In the lab, unstrained SrHfO3 (cubic perovskite, Pm-3m) shows a band gap of 6.1 eV. At the LDA level, rhombohedral SrHfO3 (strontium hafnium oxide) in No. 148 ((0001)-plane biaxial strain: +2%, cell clamped out of plane) shows a calculated band gap of 4.29 eV.
At the DD-RSH-CAM level, trigonal Al2GaP3 in No. 156 ((0001) biaxial strain, ε = -3.6%) shows a calculated band gap of 1.89 eV.
At the HSE level, tetragonal Ga2SSi in No. 122 (under uniaxial strain of +1% in the [100] direction) shows a calculated band gap of 2.06 eV.
At the GAM level, tetragonal AlBe2CuTe4 in No. 121 shows a calculated band gap of 1.65 eV.
At the rVV10 level, YHBrI in P63mc (at 1 GPa) shows a calculated band gap of 2.97 eV.
At the HSE level, monoclinic Au3BiSe4 in No. 12 shows a calculated band gap of 0.00 eV.
According to HISS, tetragonal AuSnSr in No. 129 has a calculated band gap of 0.00 eV.
According to HSE, tetragonal Cl2F4PtRb2 in No. 139 (with the lattice vectors of Cs2PtF4Cl2) has a calculated band gap of 3.62 eV.